We ran transition-state theory on optB88-vdW//r²SCAN+rVV10 on the reaction MoOCl4 → MoOCl4* (in which the surface's O-H bond parts) on a-HfO2 with a surface OH coverage of 6.7 per nm² (A = 1.19 nm², P = 10 Pa) (remark: r2SCAN+rVV10 missed its lab check on sticking probabilities; a structure isn't fully relaxed; includes a rearrangement of the surface; its electronic state is in doubt; one patch of a glass that a learned potential made; other bonds change too; with estimated vibrations) and found that its common logarithm of the net per-site reaction rate in s⁻¹ at 150 °C, competition from other reactions ignored is -7.9, its common logarithm of the net per-site reaction rate in s⁻¹ at 250 °C, competition from other reactions ignored is -4.1, its common logarithm of the net per-site reaction rate in s⁻¹ at 350 °C, competition from other reactions ignored is -1.5 and its common logarithm of the net per-site reaction rate in s⁻¹ at 450 °C, competition from other reactions ignored is -0.5.
When the reaction Y(MeCp)3 → C18H20Y* + H* (by C-H scission, with the H going to the surface's N; Y(MeCp)3 = tris(methylcyclopentadienyl)yttrium) on bare TiN(100) (1.16 nm² cell, gas at 10 Pa) is calculated with transition-state theory on optB88-vdW//r²SCAN+rVV10 (remark: r2SCAN+rVV10 missed its lab check on sticking probabilities; the product can fall back, so it assumes a further step that takes 1 s; with estimated vibrations), the common logarithm of the net per-site reaction rate in s⁻¹ at 150 °C, competition from other reactions ignored is -12.7, the common logarithm of the net per-site reaction rate in s⁻¹ at 250 °C, competition from other reactions ignored is -13.2, the common logarithm of the net per-site reaction rate in s⁻¹ at 350 °C, competition from other reactions ignored is -13.5 and the common logarithm of the net per-site reaction rate in s⁻¹ at 450 °C, competition from other reactions ignored is -13.7.
We ran transition-state theory on optB88-vdW//r²SCAN+rVV10 on methoxo(methyl)bis(methylcyclopentadienyl)hafnium adsorbed on a full inhibitor layer of aniline (bound by aniline → C6H6N* + ½ H2; 2.7 per nm²) on W(110) (clean surface) (surface cell area 1.48 nm²) (remark: not checked against measurements; with estimated vibrations) and found that its Arrhenius activation energy for molecular desorption (250 °C) is 1.07 eV, its log10 of the rate coefficient for molecular desorption in s⁻¹ at 150 °C is 6.0, its log10 of the rate coefficient for molecular desorption in s⁻¹ at 250 °C is 8.5 and its log10 of the rate coefficient for molecular desorption in s⁻¹ at 350 °C is 10.1.
We ran HSE06-D3(BJ)//r²SCAN+rVV10 on the reaction O-[C3H9Si]* + NiCp2 → O-Ni(C5H5)* + [C3H9Si]C5H5 (NiCp2 = bis(cyclopentadienyl)nickel) at a full inhibitor layer of (dimethylamino)trimethylsilane (bound by SiMe3(NMe2) + H* → SiC3H9* + C2H7N; 0.7 per nm²) on SiOCH model surface of methylated a-SiO2 (2.8 Si-CH3/nm², 1.4 OH/nm²) (surface cell area 1.45 nm²) (remark: not checked against measurements; one patch of a glass that a learned potential made; the slab may have a lower form) and found that its E(adsorbed products) − E(separated reactants) is 1.41 eV.
We ran optB88-vdW//r²SCAN+rVV10 on SiH3(NSi2H6) adsorbed on a full inhibitor layer of aniline (bound by aniline → C6H6N* + ½ H2; 5.4 per nm²) on bare Cu(111) (1.48 nm² cell) (remark: not checked against measurements) and found that its molecular adsorption energy (negative if bound) is -0.50 eV.
We ran transition-state theory on rev-vdW-DF2//r²SCAN+rVV10 on the reaction [C8H20NSi]* + Ru(EtCp)2 → EtCp* + [C8H20NSi]Ru(EtCp)* (Ru(EtCp)2 = bis(ethylcyclopentadienyl)ruthenium) at a full inhibitor layer of (tert-butyl)(dimethylamino)dimethylsilane (bound by SiMe2(tBu)(NMe2) → SiC8H20N* + ½ H2; 1.9 per nm²) on Ru(0001) (clean surface) (A = 1.57 nm², P = 10 Pa) (remark: not checked against measurements; from a constrained structure, not a true saddle; with estimated vibrations) and found that its log10 of the forward rate constant from the adsorbed state (s⁻¹) at 250 °C is -43.0.